1. interstitial O at the 31° (5̄ 3̄ 4)/(3̄ 2 1) asymmetric grain boundary in θ-CuAl₂, site ranked 2 of 88 from the most stable by a learned potential, 0.91 solute atoms per nm²: r2SCAN meta-GGA minimum O–Al separation 1.86 angstrom, Voronoi cell volume of the O solute 10.6 Å^3
2. AuAl₂ (purple plague) [Fm3̄m], V_Au–O complex, O next to 3 Al: r2SCAN meta-GGA d_min(O-Al) 1.82 angstrom, off-center displacement of O from the vacancy at the nearest ideal Au site 1.34 angstrom
3. Al (aluminum) [Fm3̄m], Ru_Al-O_i pair, 108-site supercell, 2.23 Å apart, sharing no host neighbours, O beside 3 Al: r2SCAN meta-GGA d_min(O-Al) 1.81 angstrom
4. asymmetric 52.2° Σ75 CSL boundary (3 4̄ 0)/(2 1̄1 10) decorated with oxygen in NiAl (structure type CsCl), lowest arrangement found, 1.63 solute atoms per nm²: r2SCAN meta-GGA (remark: the solute changed the boundary's structure; a lower structure may exist; may depend on the cell's size) minimum O–Al separation 1.79 angstrom, mean volume of the Voronoi polyhedra centred on solute oxygen atoms 12.2 Å^3